At the PBEsol level, ordered Sn<sub>1.5</sub>Ge<sub>0.5</sub>SiN<sub>4</sub> (space group Pm, monoclinic) (+2% biaxial strain in the (001) plane) shows a mean electron effective mass of 0.24 electron masses. At the vdW-DF-cx level, ordered Ge<sub>0.25</sub>Si<sub>0.75</sub>O<sub>2</sub> (space group Pmmm, orthorhombic) shows a hole mass (harmonic mean over directions) of 1.242 m_e. According to PBEsol, InN (-0.75% biaxial strain in the (10-10) plane) has a lowest optical phonon at the zone centre (negative if imaginary) of 82.67 cm⁻¹. At the PBEsol level, HfTi3Si4 (space group Pm) shows a density of states within about 0.2 eV of the Fermi level of 0.299 states/eV per atom. According to PBEsol, AuInZr<sub>2</sub>O<sub>6</sub> (space group Pmm2, orthorhombic) has a hole mass (harmonic mean over directions) of 2.230 m_e. According to LDA, ScFeGe (space group P-62m, hexagonal) (+1% biaxial strain in the (10-10) plane) has a net magnetic moment of 0.54 μB per atom. At the HSE06 level, Ag<sub>2</sub>VNbO<sub>6</sub> (space group Fm-3m, cubic) shows a theoretical band gap of 1.42 eV. At the PBEsol level, ordered In<sub>0.125</sub>Al<sub>0.875</sub>N (space group P3m1, trigonal) shows a hole mass (harmonic mean over directions) of 0.804 m_e. At the PBE level, AgCrTe2 (space group R3m) (+3% biaxial strain in the (0001) plane, other dimensions held) shows a net magnetic moment of 0.75 μB per atom. At the PBEsol level, RuNiSi<sub>2</sub> (space group P2<sub>1</sub>, monoclinic) (-3.6% biaxial strain in the (001) plane) shows a lattice constant a of 4.395 Å, a lattice constant b of 4.436 Å, a lattice constant c of 4.737 Å, a density of 7.764 g/cm³, a mean distance to the nearest neighbour of 2.321 Å and a shortest distance from Ni to its first shell of neighbours of 2.331 Å. According to PBEsol, ZrGeO<sub>4</sub> (space group P2<sub>1</sub>, monoclinic) has a mean electron effective mass of 0.55 electron masses. According to revTPSS, Bi<sub>2</sub>FeAlO<sub>6</sub> (space group R3, rhombohedral) (+2.4% biaxial strain in the (11-20) plane, other dimensions held) (remark: doubtful) has a hole mass (harmonic mean over directions) of 2.484 m_e. According to r2SCAN, MnP-type NiSi (space group Pnma, orthorhombic) (-0.8% biaxial strain in the (010) plane) has a density of states within about 0.2 eV of the Fermi level of 0.232 states/eV per atom. According to PBEsol, Pd<sub>4</sub>Co<sub>2</sub>Si<sub>3</sub> (space group Amm2, orthorhombic) has a volume of 12.8 Å³ per atom. According to PBE+U, Gd4CuSn8 (space group Pmm2) has a volume of 26.1 Å³ per atom. At the GLLB-SC level, ordered Mg<sub>0.25</sub>Cd<sub>0.5</sub>Hg<sub>0.25</sub>Se (space group Cm, monoclinic) shows a hole mass (harmonic mean over directions) of 0.290 m_e. At the LAK level, Cs4P3Cl3 (space group Cm) shows a mean electron effective mass of 2.87 electron masses. At the HSE03 level, scheelite ThGeO<sub>4</sub> (+1.5% biaxial strain in the (001) plane, other dimensions held) shows a theoretical band gap of 5.60 eV. At the PBE level, Ni<sub>8</sub>In<sub>3</sub>Bi (space group P-6m2, hexagonal) (at 1.5 GPa) shows a lattice constant a of 4.334 Å, a lattice constant c of 10.58 Å, a density of 9.868 g/cm³, a mean distance to the nearest neighbour of 2.533 Å, a shortest distance from In to its first shell of neighbours of 2.502 Å and a longest distance from In to its first shell of neighbours of 2.821 Å. According to PBE, In2Ga2As3Sb (space group Pm) (remark: doubtful: it includes the strain energy of another functional's geometry) has a formation energy of -0.22 eV per atom. According to r2SCAN, Si<sub>4</sub>CSn<sub>3</sub> (space group Pm, monoclinic) (+2.4% uniaxial strain along [100]) has a density of states within about 0.2 eV of the Fermi level of 0.203 states/eV per atom, an energy relative to the unstrained cell of 3.948 meV/atom and a uniaxial stress, positive in tension of 2.355 GPa. At the MACE-MPA-0 (machine-learned potential) level, HfO2 (space group P42/nmc) shows an energy relative to the fluorite structure of -26.18 meV/atom. At the r2SCAN level, ordered Mg<sub>0.375</sub>Zn<sub>0.625</sub>O (space group Pm, monoclinic) shows a mean electron effective mass of 0.28 electron masses. According to rev-vdW-DF2, ordered MoSe<sub>0.5</sub>Te<sub>1.5</sub> (space group P3m1, trigonal) (remark: doubtful: it includes the strain energy of another functional's geometry) has a formation energy of -0.29 eV per atom.